DFT results

crystal; system; method; remark; result
cluster of 5 Sn atoms on α-cristobalite SiO2(101) with 4.9 surface F per nm²; most favorable stacked or standing-up configuration; r²SCAN+rVV10; -; "minimum Sn-Sn interatomic distance in the cluster 2.80 Å; shortest interatomic distance to F in the surface 3.55 Å; overall charge state of the cluster from Bader charge analysis 0.11 e; total Hirshfeld spin moment of the cluster 0.0 μ_B; metal–support adhesion energy of the whole cluster, with the free cluster held in its adsorbed shape (positive if bound) 0.44 eV"
3-atom Sn nucleus on a Cu(111) substrate; most stable horizontal arrangement; r²SCAN+rVV10; -; "minimum Sn-Sn interatomic distance in the cluster 3.06 Å; shortest interatomic distance to Cu in the surface 2.56 Å; overall charge state of the cluster from Bader charge analysis 0.59 e; total Hirshfeld spin moment of the cluster 0.0 μ_B; metal–support adhesion energy of the whole cluster, with the free cluster held in its adsorbed shape (positive if bound) 6.35 eV"
a 3-atom Sn cluster on Ta(110); lowest flat-lying form; r²SCAN+rVV10; -; "minimum Sn-Sn interatomic distance in the cluster 2.96 Å; shortest interatomic distance to Ta in the surface 2.87 Å; overall charge state of the cluster from Bader charge analysis -0.79 e; total Hirshfeld spin moment of the cluster 0.0 μ_B; metal–support adhesion energy of the whole cluster, with the free cluster held in its adsorbed shape (positive if bound) 8.58 eV"
4-atom Sn nucleus on a Co(0001) substrate; most favorable stacked or standing-up configuration; RPBE; -; "minimum Sn-Sn interatomic distance in the cluster 2.98 Å; shortest interatomic distance to Co in the surface 2.50 Å; overall charge state of the cluster from Bader charge analysis 0.51 e; total Hirshfeld spin moment of the cluster 0.3 μ_B; metal–support adhesion energy of the whole cluster, with the free cluster held in its adsorbed shape (positive if bound) 6.18 eV"
Sn3 cluster adsorbed on the bare (100) surface of distorted cubic TaN; most stable horizontal arrangement; PBEsol; a soft, vacancy-free slab, unlike the real crystal; "minimum Sn-Sn interatomic distance in the cluster 3.05 Å; shortest interatomic distance to N in the surface 2.29 Å; overall charge state of the cluster from Bader charge analysis 0.21 e; total Hirshfeld spin moment of the cluster 0.0 μ_B; metal–support adhesion energy of the whole cluster, with the free cluster held in its adsorbed shape (positive if bound) 5.90 eV"